Computed values

## V2CrGa2 in C2/m
r2SCAN results
mean Bader basin volume (V): 12.2 Å³
mean Bader basin volume (Cr): 12.9 Å³
mean Bader basin volume (Ga): 16.6 Å³

## Hf3Ru4Ti in Pmmm
r2SCAN results
absorption of a small sphere in water (400 to 700 nm): 9.5 μm²/μm³
absorption of a small sphere in water (700 to 1350 nm): 4.1 μm²/μm³

## Ca5FSn3 in I4/mcm
HSE06 results
sizes of the largest moments within atomic spheres (Sn): 0.12 μB

## Au3Ba8Ni in C222
r2SCAN results
plasma frequency: 2.03 eV
rms Fermi velocity: 3.24 ×10⁵ m/s
resistivity times mean free path: 40.6 ×10⁻¹⁶ Ω m²
lowest plasma frequency: 1.97 eV
highest plasma frequency: 2.11 eV
resistivity times mean free path along best axis: 39.8 ×10⁻¹⁶ Ω m²

## Ag3S4Si in Pmn21
r2SCAN results
interband ε2 (0.5 eV): 20
interband ε2 (0.75 eV): 6.5
interband ε2 (1 eV): 4.0
interband ε2 (1.25 eV): 3.1
interband ε2 (1.5 eV): 1.9
interband ε2 (2 eV): 0.94

## Au3BaIn3 in Pmmn
r2SCAN results
unscreened plasma energy of free electrons: 4.40 eV
least unscreened plasma energy over polarisations: 3.89 eV
lowest plasmon: 10.66 eV
plasmonic quality −ε1/ε2 at 633 nm: 0.64
sunlight absorbed by an opaque piece: 32 %
daylight through a 10 nm film: 28 %

## CaCu8Sn3 in P3m1
r2SCAN results
plasma frequency: 4.41 eV
rms Fermi velocity: 6.45 ×10⁵ m/s
resistivity times mean free path: 18.1 ×10⁻¹⁶ Ω m²
lowest plasma frequency: 4.14 eV
highest plasma frequency: 4.54 eV
resistivity times mean free path along best axis: 17.1 ×10⁻¹⁶ Ω m²

## Eu2InPd2 in C2/c
r2SCAN results
shear modulus: 23.2 GPa
Young's modulus: 61.9 GPa
Poisson ratio: 0.34
density: 8.69 g/cm³
hydrostatic bulk modulus: 62.2 GPa
universal anisotropy index: 0.14

## Au2HfZn in P63/mmc
r2SCAN results
nearest neighbours (Au–Zn): 2.66 Å
nearest neighbours (Hf–Au): 2.87 Å

## N2SbSnTi4 in P-6m2
r2SCAN results
permittivity at 633 nm (ε1): -1.7
permittivity at 633 nm (ε2): 18

## C2Hf4Si in Cmcm
r2SCAN results
electrons per atom (filled shells, Hf 5d): 3.0
band centre from the Fermi level (filled shells, Hf 5d): -2.85 eV
electrons per atom (filled shells, Si 3p): 3.0
band centre from the Fermi level (filled shells, Si 3p): -3.06 eV
electrons per atom (filled shells, C 2p): 3.3
band centre from the Fermi level (filled shells, C 2p): -3.31 eV

## Cm6TeO12 in R-3
r2SCAN results
net moment: 0.00 μB per formula unit

## Ce3O11Th3 in Pm
HSE06 results
sizes of the largest moments within atomic spheres (Ce): 0.88 μB

## iron arsenic sulfide (FeAsS) in P21/c
r2SCAN results
electrons per atom (filled shells, S 3p): 4.3
band centre from the valence band top (filled shells, S 3p): -4.71 eV

## C4Li3Ni2O12 in P1
HSE06 results
sizes of the largest moments within atomic spheres (Ni): 1.71 μB

## KSc(SO4)2 in P-3m1
r2SCAN shifted to the HSE06 gap results
refractive index at long wavelengths: 1.58
electronic permittivity: 2.49
refractive index at 589 nm: 1.59
birefringence at long wavelengths: 0.011
birefringence at 589 nm: 0.011
Abbe number: 56
experiment: KSc(SO4)2 (phase not stated): refractive index = 1.528 (single crystal, at 589 nm, in the basal plane, crystals regarded as uniaxial positive)

## Mg2YZn in Cmcm
r2SCAN results
bulk modulus: 53 GPa

## P2SSeY4 in P2/m
r2SCAN results
unscreened plasma energy of free electrons: 4.71 eV
least unscreened plasma energy over polarisations: 4.18 eV
lowest plasmon: 1.83 eV
width of clear window above plasmon: 0.43 eV
sunlight absorbed by an opaque piece: 52 %
daylight through a 10 nm film: 82 %

## AuCa4 in Fdd2
r2SCAN results
energy of formation: -0.3 eV per atom

## Al2Y3Zn9 in Immm
r2SCAN results
nearest neighbours (Zn–Zn): 2.51 Å
nearest neighbours (Zn–Al): 2.55 Å
nearest neighbours (Y–Zn): 3.01 Å

## I8Na2Pa in C2/m
r2SCAN+rVV10 results
plasma frequency: 2.02 eV
rms Fermi velocity: 11.9 ×10⁵ m/s
resistivity times mean free path: 142 ×10⁻¹⁶ Ω m²
lowest plasma frequency: 0.00 eV
highest plasma frequency: 3.50 eV
resistivity times mean free path along best axis: 47.4 ×10⁻¹⁶ Ω m²

## BrO4ThV in C2/m
r2SCAN results
electron density of states mass: 7.2 m_e
effective density of conduction states at 300 K: 4.9e+20 per cm³
distance to the next conduction band: 0.01 eV
hole mass: 1.1 m_e
hole density of states mass: 8.7 m_e
effective density of valence states at 300 K: 6.4e+20 per cm³

## F12Ta2V in P-1
HSE06 results
sizes of the largest moments within atomic spheres (V): 2.27 μB

## Ge5Ti6 in Ibam
r2SCAN results
bulk modulus: 139 GPa

## BaLaMg17 in R3m
r2SCAN results
elastic constant (C11): 72.4 GPa
elastic constant (C12): 20.5 GPa
elastic constant (C13): 15.1 GPa
elastic constant (C33): 79.5 GPa
elastic constant (C44): 24.9 GPa
elastic constant (C14): -1.6 GPa

## Cs2F12Hg3Y in R-3m
r2SCAN results
states at the Fermi level: 0.19 per eV per atom

## CoFeNiTi in Pmmm
r2SCAN + spin-orbit coupling results
orbital moments (spins along b, Co): 0.052 μB
orbital moments (spins along b, Ni): 0.009 μB

## Li5Ce5Si4N12 in P-4b2
r2SCAN results
electron mass (in the ab plane): 5.7 m_e
electron mass (along c): 4.1 m_e

## IrK4O5 in I4
HSE06 results
theoretical least direct gap: 2.41 eV

## Co3Ge5Ho2 in C2/c
r2SCAN results
mean Bader basin volume (Ho): 15.5 Å³
mean Bader basin volume (Co): 13.7 Å³
mean Bader basin volume (Ge): 17.4 Å³

## KSrVO4 in Pnma
r2SCAN results
electron density of states mass: 17 m_e
effective density of conduction states at 300 K: 1.7e+21 per cm³
distance to the next conduction band: 0.00 eV
hole mass: 2.8 m_e
hole density of states mass: 4.6 m_e
effective density of valence states at 300 K: 2.5e+20 per cm³

## LiBaAlAs2 in C2/m
r2SCAN results
energy above hull: 19 meV/atom
cohesive energy: 3.63 eV/atom
density: 4.41 g/cm³